| Crystal | Space group | System | Method | Remark | Highest optical phonon frequency at Γ [cm^-1] |
|---|---|---|---|---|---|
| hexagonal GeO | P6_3mc, No. 186 | - | r2SCAN+rVV10 | without LO-TO splitting | 645 |
| tetragonal ordered Mg0.5Hg0.5Se | P-4m2, No. 115 | +2.4% biaxial strain in the (001) plane | PET-OMat-S (machine-learned potential) | without LO-TO splitting | 261 |
| half-Heusler TiPtGe | F-43m, No. 216 | -1% uniaxial strain along [001] | PET-OMat-S (machine-learned potential) | without LO-TO splitting | 237 |
| L12 Ni3Fe | - | - | HSE06 | without LO-TO splitting | 302 |
| cubic CrGe | P2_13, No. 198 | +1% biaxial strain in the (001) plane | MACE-MPA-0 (machine-learned potential) | without LO-TO splitting | 248 |
| trigonal Pd9Al2Cd | P-3m1, No. 164 | on the lattice of Pd9CdIn2 | SevenNet-0 (machine-learned potential) | without LO-TO splitting | 173 |
| TiCu2Al | Fm-3m | -1.6% biaxial strain in the (001) plane | HISS | without LO-TO splitting | 313 |
| monoclinic CaAsN | P2_1/m, No. 11 | - | rev-vdW-DF2 | without LO-TO splitting | 698 |